With MS2, we obtain for neutral interstitial oxygen (O_{i}) in Mg14NbGa (P-6m2) (supercell size: 32 atoms, reference: pure elements) (remark: doubtful: it includes the strain energy of another functional's geometry) a formation energy of -4.53 eV.
Calculations on the neutral oxygen self-interstitial (O_{i}) in CdO (P6_3mc) (32-atom cell, O-rich growth conditions) with HSE06 (remark: doubtful: it includes the strain energy of another functional's geometry) yield a formation energy of 1.67 eV.
With PBEsol, we obtain for the neutral silver vacancy (VAg) (next to 3 Ag, 2 S and 1 Te) in Ag2TeS (Pc) (supercell size: 32 atoms, reference: pure elements) a formation energy of 0.29 eV.
With PET-MAD-S 1.6 (machine-learned potential), we obtain for a neutral germanium antisite on the platinum site (GePt) (site 3 of 3) in Pt5NiGe3 (Cm) (supercell size: 27 atoms, reference: pure elements) a formation energy of 1.65 eV.
With r2SCAN, we obtain for the neutral nitrogen vacancy (VN) in Ac2NOCl (P3m1) (supercell size: 30 atoms, reference: pure elements) a formation energy of 3.73 eV.
With r2SCAN+D3(BJ), we obtain for the neutral barium self-interstitial (Ba_{i}) in Ba4PtO6 (R-3c) (supercell size: 44 atoms, reference: pure elements) a formation energy of 2.65 eV.
With PBEsol, we obtain for a neutral Y-on-Co antisite (next to 1 Co) in Y3Co3In (Cmcm) (42-atom cell, from the pure elements) a formation energy of 1.98 eV.
Calculations on a neutral platinum antisite on the selenium site (PtSe) (next to 2 Pt and 1 Te) in a sheet of PtTeSe4 (supercell size: 36 atoms, reference: pure elements) with SG4 (remark: doubtful: it includes the strain energy of another functional's geometry) yield a formation energy of 1.81 eV.
Calculations on the neutral magnesium self-interstitial (Mg_{i}) in Mg2Au (Pnma) (24-atom cell, Mg-rich growth conditions) with WC (remark: doubtful: it includes the strain energy of another functional's geometry) yield a formation energy of 1.52 eV.
With optB88-vdW, we obtain for the neutral platinum self-interstitial (Pt_{i}) in HfTiPtS6 (P3m1) (supercell size: 36 atoms, reference: pure elements) (remark: doubtful: it includes the strain energy of another functional's geometry) a formation energy of 0.76 eV.
Calculations on a neutral S vacancy (site 2 of 2) in HgZn4S2Te3 (R3m) (40-atom cell, from the pure elements) with LDA (remark: doubtful: it includes the strain energy of another functional's geometry) yield a formation energy of 4.03 eV.
With r2SCAN, we obtain for neutral interstitial carbon (C_{i}) in Rh2PdSi2 (P4/mbm) (supercell size: 30 atoms, reference: pure elements) (remark: doubtful: it includes the strain energy of another functional's geometry) a formation energy of 3.53 eV.
With PBEsol, we obtain for a neutral Br-on-Li antisite in Li2PdBr6 (P-31m) (27-atom cell, from the pure elements) (remark: doubtful: it includes the strain energy of another functional's geometry) a formation energy of 4.70 eV.
Calculations on a neutral Rh vacancy in ZrRhNiIn (F-43m) (32-atom cell, from the pure elements) with SCAN+rVV10 (remark: doubtful: it includes the strain energy of another functional's geometry) yield a formation energy of 1.29 eV.
Calculations on a neutral He interstitial in ScCuSnS3 (P21/m) (36-atom cell, from the pure elements) with r2SCAN yield a formation energy of 0.81 eV.
Calculations on the neutral oxygen self-interstitial (O_{i}) in Li14P2N6O3 (P-3) (supercell size: 25 atoms, reference: pure elements) with r2SCAN+rVV10 (remark: doubtful: it includes the strain energy of another functional's geometry) yield a formation energy of -0.99 eV.
With vdW-DF, we obtain for the neutral hafnium vacancy (VHf) in HfMoCr4 (F-43m) (supercell size: 24 atoms, reference: pure elements) (remark: doubtful: it includes the strain energy of another functional's geometry) a formation energy of 3.10 eV.
With optPBE-vdW, we obtain for the neutral cadmium vacancy (VCd) (site 1 of 2) in MgCd2Zn5O8 (Pm) (supercell size: 32 atoms, reference: pure elements) (remark: doubtful: it includes the strain energy of another functional's geometry) a formation energy of 4.16 eV.
Calculations on neutral interstitial hydrogen (H_{i}) in Ba3SrMg4 (P4/mmm) (supercell size: 32 atoms, reference: pure elements) with WC (remark: doubtful: it includes the strain energy of another functional's geometry) yield a formation energy of -0.60 eV.
With HSE06, we obtain for a neutral Si vacancy (next to 4 Mo, 6 Si, 1 Ta and 1 Ti) in TiMo2TaSi4 (Pmm2) (32-atom cell, from the pure elements) (remark: doubtful: it includes the strain energy of another functional's geometry) a formation energy of 2.39 eV.
Calculations on a neutral cobalt antisite on the silicon site (CoSi) in CaCo2SiP (I4mm) (supercell size: 25 atoms, reference: pure elements) with PBEsol yield a formation energy of 2.22 eV.
Calculations on the neutral niobium vacancy (VNb) in NbFe2 (Fd-3m) (24-atom cell, Fe-rich growth conditions) with PET-OMat-S (machine-learned potential) yield a formation energy of 1.96 eV.
With LDA, we obtain for the neutral gold self-interstitial (Au_{i}) in PdAu3Al (C2/m) (supercell size: 30 atoms, reference: pure elements) (remark: doubtful: it includes the strain energy of another functional's geometry) a formation energy of 1.76 eV.
Calculations on the neutral titanium vacancy (VTi) (site 3 of 3) in SrTi2O5 (C2) (supercell size: 48 atoms, reference: pure elements) with r2SCAN+D3(BJ) (remark: doubtful: it includes the strain energy of another functional's geometry) yield a formation energy of 14.85 eV.